amorphous InGaZnO4 (cooled at 270 K/ps), O atom (bonded to 2 In, 1 Ga and 1 Zn at 1.98 to 2.34 Å), defect-free, quenched sample 6 by r²SCAN with semicore states (remark: such values missed their lab check; a learned potential made the glass) -> NQCC C_Q for ¹⁷O 1.42 MHz
gaseous WF2Cl4 by PBE0-D3(BJ) -> molecular dipole 0.01 D, E_HOMO -9.24 eV, theoretical HOMO–LUMO gap 3.86 eV, ZPVE 26.8 kJ mol⁻¹, S°(298 K) 403 J/(mol K), harmonic IR peak position of the most intense band 386 cm-1
GaN, defect pair of a nitrogen vacancy and substitutional arsenic on the nitrogen site (V_N–As_N), charge 0, spin 1/2, about Cs symmetry, nucleus: As with 4 Ga at 2.27 to 2.31 Å, part of the defect, 3.56 Å from the atom with the most spin by DD-PBE0 on HSE06 geometries (remark: the isotropic part lacks core polarization) -> A_iso(⁷⁵As) -18.8 MHz, b(⁷⁵As) (anisotropic hf term, A∥ = a + 2b) -1.46 MHz
Al₃Hf (space group I4/mmm, #139), hafnium self-interstitial (Hfᵢ), D0_22 structure, lowest-energy non-dumbbell interstitial found, in an open site by PBEsol + dilute-defect thermodynamics (remark: not checked against measurements) -> effective formation energy at 300 °C in the stoichiometric crystal 3.86 eV, effective formation energy at 300 °C with 0.2 at.% excess Al 5.30 eV, effective formation energy at 300 °C with 0.2 at.% excess Hf 3.06 eV
second intermediate in the aqueous cleavage of the Ga-O bond of [Ga(OH)3-OSi(OH)3]⁻ (a cluster model of a silicate of Ga) by HF with H3O⁺, 3 further explicit waters, etchant at 1 mol/L, its parts already together, a path on which the metal first binds the new group; at this point: with the bond whole and a new group other than water on the metal by B3LYP-D4/C-PCM -> Ga-O bond distance (bond to the leaving group) 2.045 Å, new Ga–F bond length 1.840 Å, angle of the new bond relative to the bond to the leaving group 91 degrees
one H substituting for O in amorphous In-Ga-Zn oxide (In:Ga:Zn = 1:3:6), q = -1, H–Ga = 1.60 Å, H–Zn = 1.84 Å, nearest O at 2.32 Å from H by r²SCAN (remark: a learned potential made the glass; this method's wavenumbers just missed their lab check) -> harmonic ν_max of H 1760 cm-1, Bader atomic charge of H -0.42 e
cubic AlP, substitutional chlorine on the phosphorus site (Cl_P), N_defect = 1e20 cm^-3, charge state +2, free-carrier scattering omitted by HSE06 (partly with r²SCAN force constants) + T-matrix and Boltzmann transport (remark: the same calculation in r2SCAN missed its lab check on dopants that give free carriers; the defect's scattering is probably a little low) -> average phonon-defect scattering rate at 1 THz 0.47 ns⁻¹, average phonon-defect scattering rate at 1.5 THz 3.6 ns⁻¹, average phonon-defect scattering rate at 2 THz 29 ns⁻¹, average phonon-defect scattering rate at 3 THz 46 ns⁻¹, average phonon-defect scattering rate at 4 THz 29 ns⁻¹, average phonon-defect scattering rate at 6 THz 44 ns⁻¹
amorphous indium gallium zinc oxide with an atomic ratio of In:Ga:Zn = 4:1:1, O atom (bonded to 3 In and 1 Ga; 2.73 Å from the defect) at an O vacancy holding two H (charge 0; as two H on metals; the missing O was bonded to 2 In, 1 Ga and 1 Zn; nearest metals Ga at 2.0 Å, In at 2.4 Å, Zn at 2.4 Å, In at 2.5 Å and In at 3.2 Å) by HSE06 on r²SCAN geometries (remark: such values missed their lab check; a learned potential made the glass) -> NQCC C_Q for ¹⁷O -1.94 MHz
non-crystalline In-Ga oxide of metal composition In:Ga = 1:2, O atom (neighbours Ga at 1.81 Å (which has 4 O), In at 2.10 Å (6 O), In at 2.11 Å (6 O); 3.83 Å from the defect) at an O vacancy (charge +2; the missing O was bonded to 1 In and 2 Ga; nearest metals Ga at 1.8 Å, Ga at 2.2 Å, In at 2.7 Å, Ga at 3.5 Å and Ga at 3.5 Å) by LAK on r²SCAN geometries (remark: such values missed their lab check; a learned potential made the glass; includes a lasting rearrangement of the glass) -> NQCC C_Q for ¹⁷O 5.60 MHz, quadrupolar asymmetry parameter ηQ 0.57
Si-Si scission by HF(aq) (Si model cluster: Si(SiH₃)₂(OH)-SiH₃), associative alternative to the lowest reaction path identified, at 1 M etchant with 6 more explicit waters by ωB97M-V/SMD//B3LYP-D4 (remark: this method missed its lab check) -> Gibbs energy of activation at 25 °C taken as the largest increase from the reactants or any preceding minimum 96.1 kJ mol⁻¹
F-43m GaAs containing 6.9×10²⁰ cm⁻³ of Zn_Ga defects (3.12% of Ga sites), periodic charge-neutral doping, pristine r2SCAN lattice constants, SOC not included by r²SCAN (remark: not checked against measurements) -> ΔE_VBM (doped minus undoped, host cores aligned) 0.076 eV, fraction of spectral weight preserved at the valence band edge 98 %, VBM weight on Zn 1.8 %, change in CBM energy due to doping, with the host atom cores as reference 0.062 eV, retained spectral weight at the conduction band minimum (CBM) 97 %, Zn contribution to the conduction band minimum 0.5 %
a-Al₂O₃ (7.2 OH/nm²), reaction [C2H5S]* + MoCl5 → Cl* + [C2H5S]MoCl4 at a full inhibitor layer of ethanethiol (bound by EtSH + OH* → C2H5S* + H2O; 4.5 per nm²), less one molecule per cell,, lateral cell area: 1.11 nm² by optB88-vdW//r²SCAN+rVV10 (remark: not checked against measurements; one patch of a glass that a learned potential made; the slab has a lower form) -> overall reaction energy, separated reactants to separated products -0.73 eV
reaction MoCl₂I(g) + e⁻ → MoClI⁻(g) + Cl(g) by B2GP-PLYP-D3(BJ)//ωB97X-D3(BJ) (remark: not checked against measurements) -> thermodynamic energy threshold E_thr at 0 K 1.38 eV
CH₃F on an otherwise clean Mo(110) surface, molecularly adsorbed at 0.89 per nm² by RPBE (remark: the same calculation in r2SCAN+rVV10 missed its lab check) -> ΔE_ads (negative means binding) -0.03 eV
amorphous Ga-Zn oxide (Ga:Zn = 1:1), Ga atom (with a share of the trapped electrons; neighbours O at 1.84, 1.85 and 1.98 Å; nearest metal Ga at 2.51 Å; 1.45 Å from the defect) at an O vacancy (charge 0; the missing O was bonded to 2 Ga and 2 Zn; nearest metals Ga at 1.4 Å, Ga at 1.6 Å, Zn at 2.3 Å, Zn at 2.8 Å and Zn at 2.9 Å) by r²SCAN ΔSCF (remark: not checked against measurements; a learned potential made the glass) -> Ga 2p core-level binding energy shift relative to the Ga average in the defect-free film -0.10 eV
the gas-phase ion-pair formation e⁻ + InF2 → InF⁺ + F⁻ + e⁻ by ωB97M-V//ωB97X-D3(BJ) (remark: not checked against measurements) -> thermodynamic energy threshold E_thr at 0 K 9.22 eV